Simulation summary

Calculations on a NbFeP(010) slab (Pnma) (d_slab = 5.3 Å) with r2SCAN yield a density of states within about 0.2 eV of the Fermi level of 0.774 states/eV per atom, a spin polarisation near the Fermi level of 0.39 % and a largest spin moment on one atom of 2.035 μB.